Computed values

Q: What does TASK on r2SCAN geometries give for R3m InGaZnO4 with 11.1% of the Ga atoms replaced by Se (1.4×10²¹ cm⁻³) (layered Ga/Zn ordering, periodically repeated neutral impurities of C_s symmetry, r2SCAN lattice of the pure host crystal, spin-orbit coupling not included) (remark: not checked against measurements)?
A: The theoretical band gap E_g of the undoped host is 2.671 eV.

Task: estimate the r2SCAN ΔSCF on r2SCAN+rVV10 geometries result for an N atom (bonded to 2 C and Sn; N-C 1.45 Å, N-Sn 2.07 Å) of intact adsorbed Sn(NMe2)4 on adsorbate-free cubic-phase TaN(100) with structural distortion (surface concentration Γ = 0.65 nm⁻²) (remark: not checked against measurements; the thin slab distorts; the surface is metastable, as it has a lower form; the slab is probably too thin, so it may be 0.4 eV off; at best metastable, as a reacted form is lower; the hole is probably overscreened in this small cell; a charge-transfer final state, so the main line may lie higher).
Answer: N 1s BE shift vs. N bonded to 2 C and Sn in Sn(NMe2)4(g) (WF of adsorbate-free surface added) -1.21 eV and final-state (screening) part of the N 1s shift (relative to N bonded to 2 C and Sn in gaseous Sn(NMe2)4, after adding the adsorbate-free surface's work function) -1.61 eV

Q: What does r2SCAN+rVV10 give for SiH(NMe2)3 adsorbed on bare Ta(110) (coverage 0.81 per nm², intact) (remark: this method missed its lab check; partly dissociated, with a bond stretched by over 18%; at best metastable, as a reacted form is lower in r2SCAN+rVV10)?
A: The adsorption energy, defined as E(adsorbate/surface) − E(surface) − E(free adsorbate) is -2.16 eV.

Q: What does B3LYP-D4/C-PCM with 12 explicit outer waters give for [Mn(C6H5O7)(H2O)3] in water (octahedral, quintet, ligand bound by 1 alcohol O and 2 carboxyl O, protonated at carboxyl O; ligand, in any protonation state: citrate)?
A: The mean Mn–O(alcohol) bond length is 1.873 Å, the average Mn–O(carboxyl) bond length is 2.065 Å, the mean Mn–O(H2O) bond length is 2.065 Å, the hydrogen-bond number N_HB (donor: solute, acceptor: outer waters) is 6 and the number of HOH···solute hydrogen bonds from the outer waters is 6.

Q: What does r2SCAN+rVV10 give for the reaction In-O + HCl → In-Cl + H-O of one molecule with one In-O bond in a-InGaZnO4 (at one 2.09 Å bond picked as typical, with the attacked In bonded to 5 O, and the leaving O to 1 Ga, 1 Zn and 1 In at angles of 102° and 137° to the bond, in the product) (remark: a learned potential made the glass; other bonds change too; the molecule falls apart with no barrier; the attacked bond doesn't fully break)?
A: The distance of the departing oxygen atom from the attacked indium atom is 2.26 Å, the distance between the attacked In and the Cl of the molecule is 2.47 Å, the r(Cl_mol···H_transferred) is 2.67 Å and the distance d(O–H) between the leaving and transferred atoms is 1.01 Å.

Task: estimate the DD-PBE0 on HSE06 geometries result for the B_Al-N_i associate in wurtzite aluminum nitride (charge +1, spin 1, about Cs symmetry, nucleus: Al with 4 N at 1.84 to 1.89 Å, 2.66 Å from the atom with the most spin, mean of 2 alike) (remark: the ground state is unsure; the isotropic part lacks core polarization).
Answer: isotropic hyperfine parameter a for ²⁷Al 25.4 MHz and ²⁷Al anisotropic hyperfine constant b (A∥ = a + 2b) 4.37 MHz

Task: estimate the HSE06-D3(BJ)//r2SCAN+rVV10 with a CCSD(T) cluster correction result for the etch step (*N)2SiF2 + Cl(g) → (*N)SiClF2 + *N• (Cl• breaking the Si-N back bond, from the Si side; once the site has reacted with 1 HF; the site also has a dative bond to *NH2) on β-Si3N4(0001) with 6.0 F and 6.0 NH per nm² (1.50 nm² cell) (remark: not checked against measurements; the gas has taken charge in one state, which semilocal DFT tends to put too low; without the halogen atom's spin-orbit coupling).
Answer: pre-reaction adsorption energy, negative for a bound state 0.05 eV

Q: What does rev-vdW-DF2 give for Rh(C2H4)2(acac) adsorbed on Rh(111) precovered with 10.2 H per nm² (1.57 nm² cell, acac: acetylacetonate) (remark: this method missed its lab check on clean surfaces)?
A: The energy of adsorption (negative = exothermic) is -2.12 eV.

Q: What does HSE06 on r2SCAN geometries give for an O atom (bonded to 2 In and 2 Ga at 1.83 to 2.30 Å) in amorphous In-Ga-Zn oxide (In:Ga:Zn = 2:3:1) (defect-free, quenched sample 6) (remark: such values missed their lab check; a learned potential made the glass; the sign means little, as η is near 1)?
A: The ¹⁷O QCC (C_Q) is -3.61 MHz.

Task: estimate the B3LYP-D4/C-PCM result for the first transition state in the aqueous oxidation of the Si-H bond of Si-H on the dimer of a nine-atom cage cut from Si(100) and capped with H (a cluster model of silicon) by H2O2 with NH3 (3 further explicit waters, etchant at 1 mol/L, its parts already together, multistep oxidation; at this point: Si-O forms).
Answer: r(Si–H_leaving) 1.490 Å, magnitude of the imaginary wavenumber 64 cm-1, length of the forming Si–O bond 2.279 Å and angle between the forming bond and the leaving-group bond 73 °

Task: estimate the HSE result for beryllium incorporated on the silicon sublattice neighboring vanadium incorporated on the silicon sublattice in 4H-silicon carbide (4H polytype, charge -2, spin 1/2, on the hexagonal site of Si and the quasi-cubic site of Si, about Cs symmetry, nucleus: C with 3 Si at 1.86 to 1.87 Å and 1 V at 2.09 Å, 2.09 Å from the atom with the most spin).
Answer: A(¹³C) principal value (smallest in magnitude) -18.8 MHz, A(¹³C) principal value (second largest in magnitude) -20.3 MHz, A(¹³C) principal value (largest in magnitude) -22.2 MHz and core polarisation term of the ¹³C isotropic HFCC 1.93 MHz

Q: What does RPBE on rescaled r2SCAN geometries give for the Al-O pair (Al on Ru's site and interstitial O) in Ru (P63/mmc) (96-site supercell, 2.90 Å apart, sharing 3 host neighbours, O beside 4 Ru) (remark: not checked against measurements)?
A: The E_bind (> 0 attractive, < 0 repulsive) is -0.110 eV.

Q: What does B2GP-PLYP-D3(BJ)//ωB97X-D3(BJ) give for the ion-pair channel of gas-phase MoCl5(thf) under electron impact, e⁻ + MoCl5(thf) → MoCl5⁻ + C4H8O•⁺ + e⁻ (thf: tetrahydrofuran) (remark: not checked against measurements)?
A: The 0 K thermochemical threshold energy is 6.32 eV.

Q: What does r2SCAN with a full core hole give for an O atom (neighbours Ga at 1.80 Å (which has 4 O), Ga at 1.89 Å (4 O), Zn at 1.98 Å (4 O)) in amorphous gallium-zinc oxide (1:2 Ga:Zn) (quenched, defect-free, sample ID 3, 1 eV broadening applied, energy calibrant: measured ZnO peak) (remark: not checked against measurements; a learned potential made the glass)?
A: The X-ray absorption cross-section σ at O K-edge peak 1 of 2 is 1.22 Mb and the maximum cross-section σ_max of O K-edge absorption peak 2 of 2 is 0.42 Mb.

Task: estimate the r²SCAN result for hafnium interstitial in amorphous Ti47N33O20 (inserted into the largest voids, then relaxed, average over sites) (remark: not checked against measurements; a learned potential made the glass).
Answer: solution energy with respect to elemental bulk Hf -0.62 eV

Q: What does rev-vdW-DF2 give for CH2OH adsorbed on Cl-precovered Mo(321) with 7.2 Cl atoms per nm² (lateral cell area: 1.11 nm²)?
A: The Bader charge on the adsorbate (net) is -0.32 e, the change in work function due to adsorption is -0.30 eV and the highest harmonic wavenumber of the adsorbate is 3527 cm-1.

Task: estimate the r2SCAN with HSE06 band edges result for a Fe_Ga center in luzonite Ga0.75Al0.25As (P-43m) (alloy with ordered site occupancies) (remark: this method missed its lab check).
Answer: most positive thermodynamically stable charge state 0.00 e and lowest value of q among the stable charge states -1 e

Q: What does HSE06-D3(BJ)//r2SCAN+rVV10 give for the ligand transfer F* + CCl4 → Cl* + CFCl3, which hands Cl to a top Al atom (originally bonded to 4 F and 2 O) on amorphous AlOF (1.39 nm² cell) (remark: not checked against measurements; includes a rearrangement after desorption; one site of one small amorphous model; the starting site has a lower form)?
A: The reaction energy of the product desorption step is -0.63 eV.

Q: What does r2SCAN+rVV10 give for the reaction Al* + 3 F* + SiCl4(g) → Al vacancy + AlF2Cl(g) + SiFCl3(g) at a top Al atom (originally bonded to 6 F) on six-coordinate site of α-AlF3(01-12) (A = 1.92 nm² per surface cell) (remark: this method missed its lab check on which materials etch)?
A: The ΔE_rxn per atom removed (overall reaction) is 5.43 eV.

Task: estimate the ωB97X-D3(BJ) result for the bimolecular gas-phase exchange SiHBr3 + AlH3 → SiH2Br2 + AlH2Br.
Answer: length of the reacting Si–Br bond in the first reactant 2.19 Å, first-reactant Mayer bond order for the Si–Br bond that undergoes reaction 1.22, Hirshfeld charge of Si in the first reactant 0.28 e, internuclear distance of the reacting Al–H bond in the second reactant 1.59 Å, Mayer bond index for the Al-H bond that reacts in the second reactant 0.95 and Hirshfeld charge at the Al center of the second reactant 0.49 e

Q: What does DD-r2SCAN give for a N_O center in monoclinic zirconium oxide (O site in a shell of 3 Zr, mean radius 2.09 Å, charge states +3 and +2 with net moments of 0 μB and 1 μB respectively, the +3 state being metastable) (remark: one charge is never the lowest (negative U); a lower electronic state was found; the host itself traps this carrier about as well)?
A: The (3+/2+) level relative to the valence band maximum is 0.85 eV and the (3+/2+) level's depth below the conduction band minimum is 5.16 eV.

Q: What does PBEsol on r2SCAN+rVV10 geometries give for the 8-formula-unit SrZrO3 perovskite supercell with 1 Mg substituted for Sr (zero-stress geometry, space group Pm, pseudocubic axes labelled so that a ≤ b ≤ c) (remark: not checked against measurements)?
A: The a-axis Born effective charge averaged over the Sr atoms is 2.47 e, the mean Born effective charge Z*_bb of Sr is 2.46 e, the average c-axis Born charge of strontium is 2.50 e, the a-axis Born effective charge averaged over the Mg atoms is 2.23 e, the mean Born effective charge Z*_bb of Mg is 2.17 e and the average c-axis Born charge of magnesium is 1.97 e.

Q: What does collision-limit rate theory on ωB97M-V//ωB97X-D3(BJ) give for the gas-phase protolysis of the rhodium amidinate Rh(Me-amd)(CO)2 by HI to give RhI(CO)2 + HMe-amd (HMe-amd: N,N'-dimethylacetamidine, Me-amd: N,N'-dimethylacetamidinate) (remark: this method missed its lab check on rates; no saddle was found, and the real rate may be far lower; the pair may be trapped as a complex)?
A: The log₁₀ of an upper limit to the reaction efficiency per collision at 100 °C in the high-pressure limit is -0.1.

Task: estimate the r2SCAN+rVV10 result for the reaction La-O + H2 → La-H + H-O of one molecule with one La-O bond in a-LaAlO3 (at one 2.22 Å bond picked for a low product, with the attacked La bonded to 6 O, and the leaving O to 3 La at angles of 118° and 127° to the bond, at the transition state) (remark: a learned potential made the glass; the attacked bond doesn't fully break).
Answer: imaginary-mode wavenumber with the rest of the host held rigid 670 cm-1, distance of the departing oxygen atom from the attacked lanthanum atom 2.34 Å, distance between the attacked La and the attacking H of the molecule 2.49 Å, r(attacking H···transferred H) 0.97 Å and distance d(O–H) between the leaving and transferred atoms 1.28 Å